Simulation summary

Q: What does hybrid DFT (HSE06) give for Er3InO (Pm-3m, No. 221)?
A: The magnetic moment is 1.91 Bohr magnetons per atom.

Task: estimate the PET-OMat-S (machine-learned potential) result for Al3As7Ga2In2 (R3m, No. 160).
Answer: min. optical phonon freq. at Γ (imag. as negative) 30.10 cm^-1, isotropic average of the lattice thermal conductivity tensor at room temperature 14.62 W/(m K), in-plane (⊥ c) lattice thermal conductivity at room temperature 17.78 W/(m K), lattice thermal conductivity κL along c at room temperature 8.293 W/(m K) and mean κ_lat of the monoisotopic crystal at room temperature 14.69 W/(m K)

Q: What does PBEsol+DMFT give for Cl6MoNa (R-3, No. 148)?
A: The long-time d-shell moment in the paramagnet (maximum over sites) is 0.918 μ_B, the max. instantaneous d moment is 1.819 μ_B and the quasiparticle mass enhancement 1/Z is 1.769.

Task: estimate the TM result for Al4AsS3 (I4/mmm, No. 139) (+3.6% uniaxial strain along [001]).
Answer: DOS within ~0.2 eV of EF 0.316 states/eV per atom, strain energy 8.035 meV/atom and uniaxial stress (tension positive) 4.021 GPa